Simulation summary

CdAlAsSe (space group Pmm2) by DD-r²SCANH with spin-orbit coupling -> theoretical band gap 1.41 eV
Ti9SnO20 (space group C2/m) by TASK -> theoretical band gap 2.63 eV
Mg(ClO4)2 (space group P21/c) by GW (G0W0 from r²SCAN) -> theoretical band gap 10.14 eV
LuInO3 (space group P63cm) by DD-r²SCANH with spin-orbit coupling -> theoretical band gap 4.27 eV
ZnInGaO4 (space group R3m) by HSE06 hybrid DFT -> theoretical band gap 3.04 eV [experimental value: ZnInGaO4 (R-3m): band gap = 3.5 eV (single crystal)]
SrLaMnNbO6 (space group Pc) by HSE06 hybrid DFT -> theoretical band gap 3.30 eV
Ca3PbSe4 (space group Pmmm) by HSEsol -> theoretical band gap 2.32 eV
CaNb2O(P4O13)(P2O7) (space group C2/m) by DD-r²SCANH with spin-orbit coupling -> theoretical band gap 4.28 eV